Calculated properties

crystal & system & functional & remark & result \\
\hline
the gas-phase insertion WOF4 + SiHCl → WO(SiHClF)F3 & - & ωB97M-V//ωB97X-D3(BJ) & this method missed its lab check on transition metals' reaction enthalpies & 298 K reaction enthalpy -187.5 kJ mol⁻¹; ΔG$_{rxn}$ (100 °C, 1 bar) -130.4 kJ mol⁻¹; ΔG$_{rxn}$ (200 °C, 1 bar) -114.3 kJ mol⁻¹; ΔG$_{rxn}$ (300 °C, 1 bar) -98.2 kJ mol⁻¹; ΔG$_{rxn}$ (400 °C, 1 bar) -82.2 kJ mol⁻¹ \\
the gas-phase oxidative addition PtCl2(CO)2 + HI → PtHCl2I(CO)2 & - & r2SCAN-D4//ωB97X-D3(BJ) & the same calculation in ωB97M-V missed its lab check on transition metals' reaction enthalpies & 298 K reaction enthalpy 64.8 kJ mol⁻¹ \\
vapour-phase abstraction Al(CH$_3$CH(CH$_3$)O)(CH$_3$)$_2$ + Cl → Al(CH$_3$CH(CH$_2$)O)(CH$_3$)$_2$ + HCl & - & CCSD(T)//ωB97X-D3(BJ) & - & 298 K reaction enthalpy 2.4 kJ mol⁻¹ \\
protonolysis reaction Ti(CH$_3$)Cl$_3$(g) + CH$_3$OH(g) → Ti(CH$_3$O)(CH$_3$)Cl$_2$(g) + HCl(g) & - & PBE0-D3(BJ)//ωB97X-D3(BJ) & the same calculation in ωB97M-V missed its lab check on transition metals' reaction enthalpies & 298 K reaction enthalpy -5.8 kJ mol⁻¹ \\
gas-phase ligand exchange Ni(CH2CHCH2)Cp + Ga(CH3)3 → Ni(CH3)Cp + Ga(CH2CHCH2)(CH3)2 & - & PW6B95-D3(BJ)//ωB97X-D3(BJ) & not checked against measurements & 298 K reaction enthalpy 107.1 kJ mol⁻¹ \\
bimolecular oxidative-addition reaction between CuI(g) and H$_2$O(g) producing CuH(OH)I(g) & - & PW6B95-D3(BJ)//ωB97X-D3(BJ) & the same calculation in ωB97M-V missed its lab check on transition metals' reaction enthalpies; a species has a lower, rearranged form; a species is a high-lying triplet, not what would really form & 298 K reaction enthalpy 235.7 kJ mol⁻¹ \\
protonolysis reaction In(NH$_2$)Cl$_2$(g) + NH$_3$(g) → In(NH$_2$)$_2$Cl(g) + HCl(g) & - & CCSD(T)//ωB97X-D3(BJ) & - & 298 K reaction enthalpy 93.6 kJ mol⁻¹ \\
the gas-phase protolysis TiI4 + HBr → TiBrI3 + HI & - & CCSD(T)//ωB97X-D3(BJ) & the same calculation in ωB97M-V missed its lab check on transition metals' reaction enthalpies & 298 K reaction enthalpy -6.3 kJ mol⁻¹ \\
the gas-phase ligand exchange TiCpCl3 + Zn(C2H5)2 → Ti(C2H5)CpCl2 + Zn(C2H5)Cl & - & PW6B95-D3(BJ)//ωB97X-D3(BJ) & not checked against measurements & 298 K reaction enthalpy -11.8 kJ mol⁻¹ \\
gas-phase ligand exchange Ru(CH$_2$CHCH$_2$)$_2$(1,5-cyclooctadiene) + BH$_3$ → RuH(CH$_2$CHCH$_2$)(1,5-cyclooctadiene) + BH$_2$CH$_2$CHCH$_2$ & cod: 1,5-cyclooctadiene & PBE0-D3(BJ)//ωB97X-D3(BJ) & not checked against measurements & 298 K reaction enthalpy 37.8 kJ mol⁻¹ \\
bimolecular oxidative-addition reaction between Pt(CH$_3$)$_2$(CO)$_2$(g) and SiH$_2$Cl$_2$(g) producing PtH(SiHCl$_2$)(CH$_3$)$_2$(CO)$_2$(g) & - & ωB97M-V//ωB97X-D3(BJ) & this method missed its lab check on transition metals' reaction enthalpies & 298 K reaction enthalpy 5.2 kJ mol⁻¹; ΔG$_{rxn}$ (100 °C, 1 bar) 72.0 kJ mol⁻¹; ΔG$_{rxn}$ (200 °C, 1 bar) 90.3 kJ mol⁻¹; ΔG$_{rxn}$ (300 °C, 1 bar) 108.5 kJ mol⁻¹; ΔG$_{rxn}$ (400 °C, 1 bar) 126.5 kJ mol⁻¹ \\
gas-phase formation of NbClI$_4$ and Al(CH$_3$)$_2$I from NbI$_5$ and Al(CH$_3$)$_2$Cl via ligand exchange & - & CCSD(T)//ωB97X-D3(BJ) & not checked against measurements & 298 K reaction enthalpy 9.9 kJ mol⁻¹ \\